transition-state theory on r2SCAN+rVV10 gives (2,4-dimethylpentadienyl)(ethylcyclopentadienyl)ruthenium adsorbed on a full inhibitor layer of 3-hexyne (bound by hexyne → C6H9* + ½ H2; 3.2 per nm²) on pristine Ru(0001) (1.57 nm² slab cell, gas phase at 10 Pa) (remark: not checked against measurements; with estimated vibrations) a log10 of the fractional coverage of physisorbed or chemisorbed intact molecules in equilibrium with the gas at 250 °C, not counting reactions of -9.0.
DFT-PBEsol gives the band of the antisymmetric C-H stretch of CH3 bonded to N (the lower in wavenumber of 2 such; 4 modes per cell) at the reacting site before the step O-H* + O-Hf(C5H5)(NMe2)2* → (O)2Hf(C5H5)(NMe2)* + HNMe2 (earlier: HfCp(NMe2)3 binds at O-H and loses NMe2 as HNMe2) on amorphous SiO2 with 4.1 OH per nm² (1.5 nm² cell) (remark: one small patch, and a learned potential made the glass) an average length of the stretching bonds of 1.110 Å.
r2SCAN+rVV10//rev-vdW-DF2 gives CH$_3$F* dissociation to CH$_3$* + F* at the (211) surface of iridium (remark: not checked against measurements) an energy of reaction with all species adsorbed separately of -1.62 eV.
PBEsol on r2SCAN geometries gives Ag$_\text{Ta}$ in tantalum nitride Ta$_2$N (P-31m) (remark: not checked against measurements) a solution energy of Ag relative to bulk Ag and bulk Ta of 3.35 eV.
LAK on r2SCAN geometries gives an O atom (neighbours Ga at 1.84 Å (which has 3 O), Zn at 1.89 Å (4 O), Ga at 1.91 Å (4 O); 2.87 Å from the defect) at an O vacancy (charge +1; the missing O was bonded to 2 Ga and 1 Zn; nearest metals Ga at 1.6 Å, Ga at 1.8 Å, Zn at 2.0 Å, Zn at 3.1 Å and Ga at 3.7 Å) in amorphous InGaZnO4 of low density (5.24 g/cm³) (remark: not checked against measurements; a learned potential made the glass; this form is never the stable one in HSE06) an isotropic hyperfine interaction constant of the ¹⁷O nucleus of -56.3 MHz, a smallest-magnitude principal value of the ¹⁷O hyperfine tensor of -44.8 MHz, a principal ¹⁷O HFCC (middle in magnitude) of -45.4 MHz and an oxygen-17 principal hyperfine parameter A of largest magnitude of -78.6 MHz.
ωB97M-V//ωB97X-D3(BJ) gives gaseous BiCl (name: bismuth monochloride) a contribution of bismuth 6p atomic orbitals to the molecular orbital holding the excess electron in the relaxed anion of 94 %, a contribution of chlorine 3p atomic orbitals to the molecular orbital holding the excess electron in the relaxed anion of 4 % and a root-mean-square radius of the excess electron's orbital at the optimized anion geometry of 2.0 Å.
rev-vdW-DF2 gives Mg in place of one Pt atom in the top plane of the Pt(111) surface (remark: this method missed its lab check on pure metals) an E$_{sub}$ (Mg replacing Pt, solid Mg and Pt as references) of -2.41 eV and an E$_{seg}$ (vs. equivalent site 4.6 Å deep, negative when this site is preferred) of 0.08 eV.
ωB97M-V/C-PCM//B3LYP-D4 gives Si–O bond cleavage in Si(OH)$_3$-OAs(OH)$_2$ (a cluster model of As-doped oxide) by OH⁻ in aqueous solution (3 extra explicit H2O, [etchant] = 1 M, associative pathway) (remark: this method missed its lab check; the change with temperature is unreliable) a log10 of the pseudo-first-order Eyring rate constant per bond in s⁻¹ at 80 °C and 1 mol/L etchant of 6.4.
r2SCAN+rVV10 predicts that one Ru atom on free-standing monolayer 1T-PtS2 with two S vacancies, one in each face and as close as they can be (remark: this method missed its lab check; the empty opening is metastable) has an energy of the transition state for crossing the sheet, with the free atom as zero of -3.80 eV, an energy change on moving one Ru atom from the bulk to the transition state for crossing the sheet of 2.87 eV and a relative energy of the pass-through transition state (zero: adatom on pristine sheet) of -0.60 eV.
DFT (r2SCAN) gives interstitial O near the orthorhombic HfO$_2$(100)/amorphous SiO$_2$ interface (6.2 Å into the amorphous SiO2 from interface 2, bonded to 2 Si at charge 0, bonded to 2 Si at charge -2, Fermi level at the VBM of orthorhombic HfO2, against O2 molecules) (remark: one site in one model; not checked against measurements) an E^f (q = 0) of 1.80 eV.
HSE06//r2SCAN+rVV10 predicts that the removal of one surface atom as SiH4(g) on Si(111)(2×2) + 3.9 H/nm², adsorbed on the bare adatom–rest-atom surface (A = 1.53 nm² per surface cell) (remark: not checked against measurements; an upper bound) has an E$_{removal}$ (easiest site found, any ligands from the surface) of 4.57 eV.
ωB97M-V//ωB97X-D3(BJ) predicts that dissociative electron capture by Si(OSiH$_3$) in the gas phase to form Si⁻ and SiH$_3$O (remark: not checked against measurements) has a reaction threshold energy from thermochemistry at 0 K of 3.95 eV.
LDA on r2SCAN+rVV10 geometries gives a free-standing (001) film of 6 cation layers cut from polar orthorhombic (Pca21) HfO2 (polar axis c, at +3% biaxial strain, with 1 × (OH⁻ added on the positive face and H⁺ added on the negative face) per 28 Å² cell) (remark: not checked against measurements; sensitive to the arrangement of H) an E$_{vac}$ at the face with positive polarisation charge referenced to E$_{vac}$ at the face with negative polarisation charge of 0.56 eV.
transition-state theory on rev-vdW-DF2//r2SCAN+rVV10 predicts that the reaction MoCl5 → MoCl4* + Cl* at a full inhibitor layer of aniline (bound by aniline → C6H6N* + ½ H2; 2.6 per nm²), less one molecule per cell, on pristine Mo(110) (1.54 nm² slab cell, gas phase at 10 Pa) (remark: not checked against measurements; an upper limit; with estimated vibrations) has a log10 of the net rate per site in s⁻¹ at 250 °C, ignoring competing reactions of 4.1, a log10 of the net rate per site in s⁻¹ at 400 °C, ignoring competing reactions of 4.1 and a log10 of the net rate per site in s⁻¹ at 550 °C, ignoring competing reactions of 4.0.
r2SCAN on r2SCAN+rVV10 geometries gives the reaction Si-O + HF → Si-F + H-O of one molecule with one Si-O bond in glassy SiO_x at x = 1.75 (Si$_{40}$O$_{70}$ structural model) (for one representative 1.62 Å Si–O bond, attacked Si coordinated by 4 O, leaving O by 2 Si, Si–O–Si angle 125°) (remark: the same calculation in r2SCAN+rVV10 missed its lab check on reaction energies; the glass is a bond-switching model; the attacked bond doesn't fully break) an overall reaction energy from the free gas molecule and guest-free glass to the product (negative if downhill) of 0.40 eV.
RPBE on rescaled PBEsol geometries predicts that manganese as a solute on the (100) face of Cu (Fm-3m) (substitutional Mn on a step-edge Cu site of unreconstructed vicinal (9 -1 1), 11.4 Å wide terraces, one Mn every 7.6 Å along the [011] step direction) has a magnetic moment on the Mn atom of 4.1 Bohr magnetons.